{"compound": "C2 P1 Sb1 Sc4", "space_group": "P-6m2, #187", "system": "bismuth substituting for antimony (Bi_Sb), 1/4 substitution", "method": "LDA", "average DOS within approximately ±0.4 eV of the Fermi level [states/eV per atom]": 0.259}